Formula  Space group  Method  Result
SrRh2Zn2B  P4/mmm, no. 123  r2SCAN  volume 16.6 Å³ per atom
RbBe2InCl6  C2/c, no. 15  r²SCAN+rVV10  mean Bader charge (Rb) 0.87 e; mean Bader charge (Be) 1.72 e; mean Bader charge (In) 0.84 e; mean Bader charge (Cl) -0.86 e
BaLaCu2Ge2  P-3m1, no. 164  r2SCAN  resistivity times mean free path along worst axis 173 ×10⁻¹⁶ Ω m²
Ca2Bi2O7  Imma, no. 74  r2SCAN  distance to the next valence band 0.00 eV
BaZrSiO5  C2/c, no. 15  r2SCAN  computed band gap 4.55 eV
Sr3Pt2Ge2  Immm  r2SCAN  volume 26.5 Å³ per atom
LiNb2O5  Cmcm, no. 63  r2SCAN  interband ε2 (3 eV) 0.01; interband ε2 (5 eV) 1.8
LaAuAl4Si2  R-3m  r2SCAN  unscreened plasma energy of free electrons 3.78 eV; least unscreened plasma energy over polarisations 2.17 eV; lowest plasmon 14.51 eV; sunlight absorbed by an opaque piece 50 %; daylight through a 10 nm film 21 %; width of hyperbolic range 0.00 eV
Ti3Fe2Sn3  P-62m, no. 189  r2SCAN  resistivity times mean free path along worst axis 54.6 ×10⁻¹⁶ Ω m²
BaSrSeF2  P4mm  r²SCAN+rVV10  energy above hull 124 meV/atom; cohesive energy 5.13 eV/atom; density 4.35 g/cm³
LaY2Mg  P4/mmm, no. 123  r2SCAN  absorption of a small sphere in water (400 to 700 nm) 18 μm²/μm³; absorption of a small sphere in water (700 to 1350 nm) 5.6 μm²/μm³
MnSi3P3  P21  r2SCAN  electrons per atom (filled shells, Mn 3d) 5.8; band centre from the Fermi level (filled shells, Mn 3d) -2.71 eV; electrons per atom (filled shells, Si 3p) 2.6; electrons per atom (filled shells, P 3p) 3.7; band centre from the Fermi level (filled shells, P 3p) -4.51 eV
Y6Pd2In  Immm, no. 71  r2SCAN  plasma frequency 1.59 eV; rms Fermi velocity 2.12 ×10⁵ m/s; resistivity times mean free path 45.1 ×10⁻¹⁶ Ω m²; lowest plasma frequency 1.42 eV; highest plasma frequency 1.81 eV; resistivity times mean free path along best axis 36.1 ×10⁻¹⁶ Ω m²
NaAg2SnCl8  P2/m, no. 10  r²SCAN+rVV10 shifted to the HSE06 gap  computed onset above band gap 0.13 eV; onset of direct absorption at 10 per μm 0.50 eV; direct absorption at 589 nm 11 per μm; efficiency of an ideal solar cell 0.5 μm thick by direct absorption 5.5 %
HfNiIrAl  F-43m, no. 216  r2SCAN  mean Bader basin volume (Hf) 12.0 Å³; mean Bader basin volume (Ni) 14.4 Å³; mean Bader basin volume (Ir) 26.2 Å³; mean Bader basin volume (Al) 6.7 Å³
Na2Mn2OSe2  I4/mmm, no. 139  r2SCAN  mean electron mass 1.30 electron masses
Ac2AsH2I  P-3m1, no. 164  r²SCAN shifted to the HSE06 gap  refractive index at 589 nm (across c) 2.99; refractive index at 589 nm (along c) 2.97
Ca2AgTeO6  P1, no. 1  r2SCAN  field gradient Vzz (Ag) -8.41 ×10²¹ V/m²; field gradient's asymmetry (Ag) 0.26; field gradient Vzz (Te) -8.82 ×10²¹ V/m²; field gradient's asymmetry (Te) 0.15
Tl3Bi2NpS6  C2/m  r²SCAN+rVV10 shifted to the HSE06 gap  refractive index at 589 nm (nearly perpendicular to the ab plane) 3.46; refractive index at 589 nm (at 7° from a) 3.50; refractive index at 589 nm (along b) 3.55
Li3PdSc3O8  R-3m, no. 166  r2SCAN  hole mass (in the ab plane) 2.2 m_e; hole mass (along c) 46 m_e
Zr2FeIr3  R-3m  r2SCAN  elastic constant (C11) 396 GPa; elastic constant (C12) 129 GPa; elastic constant (C13) 150 GPa; elastic constant (C33) 404 GPa; elastic constant (C44) 81.8 GPa; elastic constant (C14) 10.3 GPa
LaScCo4B4  P4/mmm, no. 123  r2SCAN  interband ε2 (0.5 eV) 40; interband ε2 (0.75 eV) 59; interband ε2 (1 eV) 45; interband ε2 (1.25 eV) 28; interband ε2 (1.5 eV) 22; interband ε2 (2 eV) 20
BaBi2S4  P-6, no. 174  HSE06  computed least direct gap 1.86 eV; computed band gap with spin-orbit coupling 1.29 eV; computed least direct gap with spin-orbit coupling 1.31 eV
Tl2ThCl6  P2_1/c, no. 14  r²SCAN+rVV10  distance to the next valence band 0.00 eV